{"compound": "PtGe₂ (platinum digermanide)", "space_group": "#191", "method": "PET-OMAD-S (machine-learned potential)", "total energy with respect to the Pnnm structure [meV per atom]": 593.1}
{"compound": "InS (indium(II) sulfide)", "space_group": "#62", "method": "PBE", "remark": "doubtful: it includes the strain energy of another functional's geometry", "total energy with respect to the Pnnm structure [meV per atom]": 98.33}
{"compound": "AgAs₂", "space_group": "#140", "method": "r2SCAN", "remark": "doubtful: it includes the strain energy of another functional's geometry", "total energy with respect to the Pnnm structure [meV per atom]": 172.6}
{"compound": "fluorite-type strontium dichloride", "space_group": "#225", "system": "started as fluorite", "method": "SevenNet-l3i5 (machine-learned potential)", "remark": "doubtful", "total energy with respect to the Pnnm structure [meV per atom]": -17.09}